First-principles data

Q: What does r²SCAN+U give for MnLaPoO₆ (C2/c)?
A: The energy above the ground-state hull is 101 meV per atom, the density ρ is 6.42 g cm⁻³ and the spin-orbit-corrected formation energy per atom is -1.947 eV per atom.

Q: What does r²SCAN + spin-orbit coupling give for In₅ICl₄ (C2/m)?
A: The spin splitting of the valence band is 0.00 meV, the coefficient α of the SOC-induced valence-band spin splitting is 0.00 eV Å, the conduction band spin-splitting energy is 0.00 meV and the k-linear conduction-band spin-splitting coefficient is 0.00 eV Å.

Task: estimate the HSE06 hybrid DFT result for CdCaSrP₂ (Cmc2₁).
Answer: calculated minimum vertical gap between the valence and conduction bands 1.88 eV and calculated SOC-corrected band gap 1.74 eV

Q: What does r²SCAN+U give for AmUSr₂O₆ (P2₁/c)?
A: The electron band mass is 5.90 m_0.